compound & space group & method & average volume per atom [Å3/atom] \\
\hline
Al$_4$MgY$_5$ & P4/mmm, #123 & r2SCAN & 24.2 \\